Crystal	System	Theory	Remark	d(Cl–W) [Å]	H···A hydrogen-bond length (accepted from O) [Å]	Height h above the top non-H atom of the adsorbate-free slab [Å]
hydroxylated α-Al2O3(0001), with 15.3 bridging OH per nm²	Cl atom (bonded to W; accepting an H bond from O) of intact adsorbed WOCl4, coverage 0.73 per nm²	r2SCAN+rVV10	a bond of the surface opens	2.46	2.15	2.8